PBEsol run on ordered W0.5Mo0.5N [Cm, #8] finished: density of states N(E) averaged over approximately E_F ± 0.4 eV = 0.397 states/eV per atom
PBE+D3(BJ) run on ordered SnS0.5Se1.5 [P-6m2, #187], fixed W2SSe3 cell (remark: doubtful) finished: density of states N(E) averaged over approximately E_F ± 0.4 eV = 0.591 states/eV per atom
PBE run on N7NbTi4Zr2 [R-3m, #166], +1% biaxial strain parallel to (0001) finished: density of states N(E) averaged over approximately E_F ± 0.4 eV = 0.414 states/eV per atom, E(ε) − E(0) = 2.890 meV/atom, average of the two in-plane principal stresses (tension taken as positive) = 4.484 GPa
LDA run on PbRuSe4 [Cmmm, #65] finished: density of states N(E) averaged over approximately E_F ± 0.4 eV = 1.221 states/eV per atom, maximum local spin moment = 0.000 μB